{"formula": "LiIn", "sg": "Pm-3m", "xc": "DFT (PBE)", "density of electronic states g(E) within roughly 0.2 eV on either side of the Fermi level [states/eV per atom]": 0.317, "average Fermi velocity [10⁵ m/s]": 12.19}
{"formula": "V₄NbC₅", "sg": "I4/mmm", "case": "on the lattice of Ta4NbC5", "xc": "DFT-LDA", "density of electronic states g(E) within roughly 0.2 eV on either side of the Fermi level [states/eV per atom]": 0.739}
{"formula": "CsCl-type lithium auride", "sg": "Pm-3m", "case": "+1% biaxial strain in the (111) plane", "xc": "PW91", "density of electronic states g(E) within roughly 0.2 eV on either side of the Fermi level [states/eV per atom]": 0.232, "average Fermi velocity [10⁵ m/s]": 11.16, "ΔE vs. the undeformed cell [meV per atom]": 1.080, "half-trace of the in-plane stress tensor (compression negative) [GPa]": 1.165}
{"formula": "RhNiAl₂", "sg": "P4/mmm", "xc": "DFT (PBEsol)", "density of electronic states g(E) within roughly 0.2 eV on either side of the Fermi level [states/eV per atom]": 0.442, "average Fermi velocity [10⁵ m/s]": 4.482}
{"formula": "TaHf₃Si₃Ge", "sg": "Pm", "xc": "vdW-DF-cx", "remark": "doubtful: the cells may differ in a second way, such as a distortion that only some of them made, so their differences needn't come from the stated change", "density of electronic states g(E) within roughly 0.2 eV on either side of the Fermi level [states/eV per atom]": 0.391}
{"formula": "Ta₃MoVC₅", "sg": "R3m", "case": "+0.5% biaxial strain in the (11-20) plane", "xc": "LAK", "density of electronic states g(E) within roughly 0.2 eV on either side of the Fermi level [states/eV per atom]": 0.426}
{"formula": "TiZr2NbN4", "sg": "Cmmm", "xc": "DFT (PBE)", "density of electronic states g(E) within roughly 0.2 eV on either side of the Fermi level [states/eV per atom]": 0.429}
{"formula": "Ti₂InC MAX phase", "case": "+1.5% biaxial strain in the (11-20) plane", "xc": "DFT (PBE)", "density of electronic states g(E) within roughly 0.2 eV on either side of the Fermi level [states/eV per atom]": 0.314}
{"formula": "Sr₂TiMoO₆", "sg": "P4/mmm", "xc": "DFT (r2SCAN)", "density of electronic states g(E) within roughly 0.2 eV on either side of the Fermi level [states/eV per atom]": 0.230}
{"formula": "CsPb₄As₃", "sg": "P4/mmm", "xc": "DFT (PBE)", "density of electronic states g(E) within roughly 0.2 eV on either side of the Fermi level [states/eV per atom]": 0.230}
{"formula": "B2 LuAu", "sg": "Pm-3m", "case": "+2% biaxial strain in the (001) plane", "xc": "WC", "remark": "doubtful: the k-mesh, or the interpolation on it, may be too coarse", "density of electronic states g(E) within roughly 0.2 eV on either side of the Fermi level [states/eV per atom]": 0.488}
{"formula": "TaSnS₂Se₂", "sg": "P3m1", "xc": "PBE+D3(BJ)", "density of electronic states g(E) within roughly 0.2 eV on either side of the Fermi level [states/eV per atom]": 0.338}